Simulation summary

Formula & Space group & Functional & Calculated lowest direct bandgap [eV] & Theoretical density [g/cc] & Energy relative to the most stable decomposition products [meV per atom] \\
\hline
ordered Hg$_{0.5}$Cd$_{0.25}$Zn$_{0.25}$S & I$\bar{4}$2m & HSE06 & 1.37 & 6.08 & 8 \\